Computed values

crystal & system & method & remark & surface stress along the 5.08 Å cell edge (tensile positive) [N/m] & τ⊥ (surface stress normal to the 5.08 Å cell edge, tension positive) [N/m] & abs. shear surface stress (along the 5.08 Å cell axis) [N/m] \\
\hline
slab model of the orthorhombic Pca21 ZrO2 (010) surface (free-standing, 4 cation layers) & polar axis ∥ c, adsorbate-free & r²SCAN+rVV10 & not checked against measurements & -2.37 & 0.89 & 0.01 \\